Computed values

crystal, space group, case, functional, remark, result
amorphous oxide of Ga and Zn in the atomic ratio 5:1, -, "O atom (neighbours Ga at 1.81 Å (which has 4 O), Ga at 1.84 Å (4 O), Ga at 2.12 Å (5 O); H at 2.09 Å; 2.09 Å from the defect) at interstitial H (charge 0; as H on metal; nearest metals Ga at 2.0 Å, Ga at 2.1 Å, Ga at 2.3 Å, Ga at 2.5 Å and Ga at 3.0 Å)", HSE06 on r²SCAN geometries, a learned potential made the glass; this form is never the stable one in HSE06, net s spin on the atom (in its PAW sphere) 0.006 electrons; net p spin on the atom (in its PAW sphere) 0.122 electrons
non-crystalline In–Ga–Zn oxide with [In]:[Ga]:[Zn] = 2:1:1, -, "O atom (bonded to 3 In and 1 Zn; 3.24 Å from the defect) at interstitial H (charge -1; as a hydroxyl; nearest metals Ga at 2.4 Å, In at 2.5 Å, In at 2.6 Å, Zn at 2.7 Å and In at 3.0 Å)", r2SCAN meta-GGA, "such values missed their lab check; a learned potential made the glass; it may ionize in a larger cell; metals trap two of the electrons, and in HSE06 such forms are almost never as stable as charge +1", quadrupole coupling C_Q of ¹⁷O 1.96 MHz; field-gradient asymmetry η 0.83
the gas-phase reaction MgCpCl → MgCp + Cl, -, -, a collision-limit estimate on CCSD(T)//PBE0-D3(BJ), not checked against measurements, log10 of an upper bound on the high-pressure rate constant in s⁻¹ (200 °C) -35.2; log10 of an upper bound on the high-pressure rate constant in s⁻¹ (300 °C) -26.1; log10 of an upper bound on the high-pressure rate constant in s⁻¹ (400 °C) -19.8
elemental rhodium, Fm-3m, chromium replacing rhodium at the intrinsic stacking fault on the (111) plane, r2SCAN meta-GGA, this method missed its lab check, change in the fault energy per 1% of sites (estimated for a dilute random solution) -7.6 mJ/m²
non-crystalline InGaZnO4 formed by cooling at 3 kelvin per picosecond, -, "O atom (bonded to 2 In and 2 Zn; 3.67 Å from the defect) at an O vacancy holding one H (charge -1; as H on metal; the missing O was bonded to 3 In; nearest metals In at 1.6 Å, In at 2.1 Å, In at 2.2 Å, Ga at 2.9 Å and Ga at 3.5 Å)", HSE06 on r²SCAN geometries, "such values missed their lab check; a learned potential made the glass; metals trap two of the electrons, and in HSE06 such forms are almost never as stable as charge +1; the sign means little, as η is near 1", quadrupole coupling C_Q of ¹⁷O 1.75 MHz
non-crystalline In–Ga–Zn oxide with [In]:[Ga]:[Zn] = 2:2:1, -, "Zn atom (bonded to 4 O at 1.92 to 2.06 Å), defect-free, quenched sample 2", r2SCAN meta-GGA, "such values missed their lab check; a learned potential made the glass; the sign means little, as η is near 1", quadrupole coupling C_Q of ⁶⁷Zn 26.3 MHz; field-gradient asymmetry η 0.96
Si2N2O, Cmc21, "P on Si's site, charge +1", r2SCAN meta-GGA, -, Bader charge of O (one atom 3.3 Å from the defect's centre) -1.64 e; Bader charge of N (one atom 3.4 Å from the defect's centre) -2.31 e
Ta, Im-3m, "step along [1-10] on the (110) surface, unreconstructed, one layer high, from the vicinal (3 3 -2) surface with terraces 4.9 Å wide", DFT (PBEsol), -, "lowering of the step energy by relaxation (per period) 429 meV; number of missing neighbours per period (within 3.41 Å, beyond the terraces') 4; step period 4.64 Å; step height 2.32 Å"
amorphous In-Ga oxide (In:Ga = 1:1), -, "In atom (bonded to 6 O; 3.20 Å from the defect) at an O vacancy (charge +2; the missing O was bonded to 1 In and 2 Ga; nearest metals Ga at 1.8 Å, In at 2.3 Å, Ga at 2.7 Å, Ga at 2.8 Å and In at 3.2 Å)", HSE06 on r²SCAN geometries, "such values missed their lab check, which had only other elements; a learned potential made the glass; includes a lasting rearrangement of the glass", quadrupole coupling C_Q of ¹¹⁵In 165 MHz
the aqueous cleavage of the Si-Ge bond of SiH2(OH)-Ge(SiH3)3 (a cluster model of SiGe) by water, -, "3 further explicit waters, in pure water, associative path", r²SCAN-D4/SMD//B3LYP-D4, this method missed its lab check; ωB97M-V's barriers for Ge and SiGe are far above those from measured etch rates, "Gibbs energy barrier at 25 °C (largest rise from the reactants or any minimum reached first) 49.6 kJ/mol; log10 of the Eyring rate per bond in s⁻¹ (25 °C, in pure water) 4.1"
gas-phase reaction MgCp(iBu) → MgCp + iBu, -, -, ωB97M(2)//PBE0-D3(BJ), not checked against measurements, bond dissociation enthalpy at 298 K 250.2 kJ/mol
O-vacancy defect in a-In-Ga-Zn-O of metal composition In:Ga:Zn = 4:2:3 (atomic), -, mean over O sites bonded to 2 In + 2 Zn, r2SCAN meta-GGA, a learned potential made the glass; not checked against measurements, energy relative to the average O site (charge +2) -0.06 eV
wolfram, Im-3m, Zr substituting for W at the (112) coherent twin boundary, RPBE on r²SCAN geometries, not checked against measurements, "segregation energy (on the site nearest the fault plane, negative if bound) -0.079 eV"
pristine (111) facet of Au, -, "ordered monolayer of the phosphonic acid C6H7O3P (R-PO(OH)2 → RPO3H* + ½ H2, R = phenyl), 3.92 molecules per nm², 2 per cell", rev-vdW-DF2, without the herringbone reconstruction, mean number of bonds to the surface 2 per molecule; mean bond length from the molecule's O to the surface's Au 2.29 Å
isolated Si⁰–Kr⁰ atom pair, -, "lowest electronic state found, relative to the separate atoms", scalar-relativistic ωB97M-V, not checked against measurements, interaction energy (0.5 Å apart) 1046.2 eV; interaction energy (0.6 Å apart) 593.2 eV; interaction energy (0.7 Å apart) 354.3 eV; interaction energy (0.8 Å apart) 227.7 eV; interaction energy (0.9 Å apart) 153.7 eV; interaction energy (1 Å apart) 106.3 eV
monoclinic HfO2, P21/c, "N on O's site next to interstitial Cu, in its lowest form at each charge", r2SCAN meta-GGA, not checked against measurements, "relaxation volume (charge +2, Fermi level at the valence band top) 7.2 Å³; relaxation volume (charge +2, Fermi level at the conduction band bottom) 8.9 Å³; slope of the formation energy with tensile biaxial strain in the (001) plane (charge +2, Fermi level at the valence band top) -167 meV/%; slope of the formation energy with tensile strain under uniaxial stress along [100] (charge +2, Fermi level at the valence band top) -59 meV/%"
substitutional N on the O site in amorphous Ga-Zn-O (Ga:Zn = 1:1), -, "at an O site originally bonded to Ga at 1.79 Å, Zn at 1.90 Å, Zn at 1.95 Å", DD-PBE0, "a learned potential made the glass; not checked against measurements, and a related check on crystals missed; one site in one model; includes a lasting rearrangement of the glass", transition level below conduction band (+1/-1) 1.72 eV; transition level above valence band (+1/-1) 2.39 eV
a 5-layer stack of MoS2 in AbA BcB CbC BcB AbA stacking, -, "sites lettered from the bottom, anions in capitals", DFT-LDA, not checked against measurements, mean electrostatic potential at layer 2's atoms minus layer 1's (from the bottom) -68.5 mV; mean electrostatic potential at layer 3's atoms minus layer 2's (from the bottom) -2.5 mV; mean electrostatic potential at layer 4's atoms minus layer 3's (from the bottom) 2.5 mV; mean electrostatic potential at layer 5's atoms minus layer 4's (from the bottom) 68.5 mV
non-crystalline Al2O3 with 7.2 surface OH groups per square nanometer, -, "Mo(CO)6 adsorbed on a full inhibitor layer of CF3COOH (bound by CF3COOH + OH* → C2O2F3* + H2O; 3.6 per nm²), less one molecule per cell,, 1.11 nm² cell", optB88-vdW//r²SCAN+rVV10, not checked against measurements; one patch of a glass that a learned potential made; the slab has a lower form, molecular adsorption energy (negative if bound) -1.17 eV
gas-phase reaction MoCp2 + Si(NH2)4 → MoH(NHSi(NH2)3)Cp2, -, second reactant: a molecular model of an amino group; surface modeled: silicon nitride, ωB97M-V//ωB97X-D3(BJ), -, "Eckart tunneling factor at the highest transition state (100 °C, singlet path) 3.7; Eckart tunneling factor at the highest transition state (200 °C, singlet path) 2.1; Eckart tunneling factor at the highest transition state (300 °C, singlet path) 1.6; Eckart tunneling factor at the highest transition state (400 °C, singlet path) 1.4"
body-centered cubic molybdenum, -, "Vac(Mo)-mediated Ti(Mo) diffusion, path: the lowest for long-range travel", DFT (PBEsol), a rival form or path lies close; this method missed its lab check, migration volume (positive if pressure raises the barrier) 0.3 Å³; slope of the migration barrier with tensile biaxial strain in the (110) plane (minimum over orientations) -55 meV/%; slope of the migration barrier with tensile biaxial strain in the (110) plane (maximum over orientations) 40 meV/%; slope of the migration barrier with tensile strain under uniaxial stress along [100] (minimum over orientations) -5 meV/%; slope of the migration barrier with tensile strain under uniaxial stress along [100] (maximum over orientations) 1 meV/%
CCHCHCHC adsorbed on the Ru(10-15) surface, -, -, rev-vdW-DF2, -, net Bader charge on the adsorbate -1.16 e; work function change on adsorption (one adsorbate per 1.35 nm²) -0.33 eV; highest harmonic wavenumber of the adsorbate 3059 cm-1
"amorphous Ta2O5 with 4.7 OH per nm², carrying the product of O-H* + Ru(tmm)(CO)3 → O-Ru(CO)3(tmm·H)*", -, "reaction Ru(CO)3(tmm·H)* + H2 → RuH(CO)3(tmm·H)* + H* (with that H on an atom that held the fragment, and then RuC7H8O3 leaves to the gas), 1.27 nm² cell, gas at 10 Pa", transition-state theory on ωB97M-V//r²SCAN+rVV10, not checked against measurements; one patch of a glass that a learned potential made; the slab has a lower form, Arrhenius activation energy of the reaction from the adsorbed state (250 °C) 1.12 eV; log10 of the rate constant of the reaction from the adsorbed state in s⁻¹ (250 °C) 0.5; log10 of the reverse rate constant in s⁻¹ (250 °C) -1.0; Arrhenius activation energy of desorption of the gaseous product (250 °C) 1.04 eV; log10 of the rate constant of desorption of the gaseous product in s⁻¹ (250 °C) 9.2; log10 of the reaction probability per collision (250 °C) -9.2
amorphous In-Ga-Zn oxide (In:Ga:Zn = 1:2:1), -, "O atom (bonded to 2 Ga and 1 Zn; 3.30 Å from the defect) at an O vacancy (charge 0; the missing O was bonded to 3 Ga; nearest metals Ga at 1.5 Å, Ga at 1.7 Å, Ga at 2.6 Å, Ga at 3.4 Å and Zn at 3.4 Å)", r2SCAN meta-GGA, such values missed their lab check; a learned potential made the glass, quadrupole coupling C_Q of ¹⁷O 3.31 MHz; field-gradient asymmetry η 0.50